HSE06 gives the H-C pair (H_i–C_O) in β-Ga2O3 in C2/m, no. 12 (O site surrounded by 3 Ga atoms averaging 1.91 Å away, m_tot(q = 0) = 1 μB, m_tot(q = -1) = 0 μB) (remark: one charge is never the lowest (negative U); the host also self-traps holes; from an extrapolated curve; such barriers missed their lab check, and real ones can be far lower) a ΔE_b for hole capture, q = -1 (classical, from potential energy curves along the configuration coordinate) of 0.52 eV.

HSEsol gives the Nb-Lu pair (NbHf–LuHf) in monoclinic HfO2 (most stable geometry for each charge state) (remark: its two charges lie on unlike sites or axes; not checked against measurements) a (0/-) charge transition level above the VBM of 4.11 eV, a pressure coefficient of the (0/-1) charge transition level with respect to the valence band edge of 24 meV/GPa and a pressure coefficient of the depth of the (0/-1) charge transition level below the conduction band edge of -13 meV/GPa.

r2SCAN gives the S-Mn pair (SN–MnGa) in wurtzite GaN (spin state with total moment 3 μB for defect charge +2 and 4 μB for defect charge +1) (remark: the pair isn't bound at some charges; such values missed their lab check) a Franck–Condon shift d_FC in charge state +2, from the geometry of charge state +1 of 0.47 eV, a S_HR in charge state +2, from the geometry of charge state +1 of 10, an effective vibrational energy ħΩ of the charge +2 state along the +2/+1 configuration coordinate of 37 meV, a Franck–Condon shift d_FC in charge state +1, from the geometry of charge state +2 of 0.56 eV, a S_HR in charge state +1, from the geometry of charge state +2 of 12 and an effective vibrational energy ħΩ of the charge +1 state along the +2/+1 configuration coordinate of 39 meV.

HSE06 gives a Nb atom occupying a Ga lattice site (NbGa) in zinc-blende GaP in F-43m, no. 216 (chemical potentials referenced to the elemental phases) (remark: a hybrid suits this metal reservoir poorly; not checked against measurements) a formation energy with the Fermi level at midgap of 1.52 eV, a thermodynamically stable charge state at E_F = E_VBM + E_g/2 of 0.00 e, a formation energy (charge +1, Fermi level at VBM) of 1.00 eV, a formation energy (charge 0, Fermi level at VBM) of 1.52 eV and a formation energy (charge -1, Fermi level at VBM) of 3.62 eV.

r2SCAN predicts that the S-Be pair (SAs–BeGa) in CuAu-type InGaAs2 ((001) layers occupied alternately by In and Ga (in practice a mostly random solid solution), charge q = 0) (remark: such values missed their lab check; one k-point can split like atoms by about 0.3 eV) has an initial-state E_B(defective) − E_B(pristine) for As 3d, averaged over 2 atoms 2.9 Å from the defect center of -0.24 eV, an initial-state As 3d BE shift vs. pristine bulk (one atom, 3.0 Å from defect center) of -0.25 eV, an initial-state E_B(defective) − E_B(pristine) for As 3d, averaged over 2 atoms 4.2 Å from the defect center of 0.05 eV and an initial-state E_B(defective) − E_B(pristine) for As 3d, averaged over 2 atoms 5.4 Å from the defect center of 0.09 eV.

RPBE//rev-vdW-DF2 gives OCHCHCO on Rh(100) (remark: the same calculation in rev-vdW-DF2 missed its lab check on binding energies) a harmonic Gibbs free energy of adsorption at 10 Pa and 200 °C of 0.20 eV, a harmonic Gibbs free energy of adsorption at 10 Pa and 300 °C of 0.51 eV and a harmonic Gibbs free energy of adsorption at 10 Pa and 400 °C of 0.82 eV.

LAK on r²SCAN geometries predicts that MgZnO2 (Pmc21) with W on 6.25% of the Mg sites (1.3×10²¹ cm⁻³) (ordered alloy, periodic array of neutral dopants, at the undoped r2SCAN lattice, site symmetry m, no spin-orbit coupling) (remark: not checked against measurements; another form is close in energy, and other methods may prefer it; one dopant per cell can't show mixed charge states) has a number of itinerant carriers in the host bands per dopant of 0.00.

HSE06 predicts that the Na-C pair (Na_i–C_Si) in α-quartz SiO2 (most stable geometry for each charge state) (remark: the supercell may bias an open shell's anisotropy; not checked against measurements) has a ΔE_f (q = 0) at a hydrostatic volume change ΔV/V_0 = -1.5% of 23 meV, a ΔE_f (q = 0) at a hydrostatic volume change ΔV/V_0 = +1.5% of -16 meV, a formation energy at -2% (001) biaxial strain relative to the unstrained crystal, q = 0 of 148 meV, a formation energy at +2% (001) biaxial strain relative to the unstrained crystal, q = 0 of -90 meV, a formation enthalpy change of the defect in charge state 0 with uniaxial loading along [100] to -1% strain, preferred orientation of 24 meV and a formation enthalpy change of the defect in charge state 0 with uniaxial loading along [100] to +1% strain, preferred orientation of -48 meV.